Within r2SCAN+rVV10, RhVSe4 (space group Cm, no. 8) is found to have an elastic stiffness constant C46 of -17.0 GPa.